HSE06 gives VS [P63mc] (spins up-down-up-down) a calculated band gap of 0.00 eV.
PBEsol predicts that Ru4Cu [I4/m] (+1.8% shear strain between [100] and [001]) has a density of states within about 0.2 eV of the Fermi level of 1.247 states/eV per atom, an energy relative to the unstrained cell of 2.414 meV/atom and a shear stress of 3.256 GPa.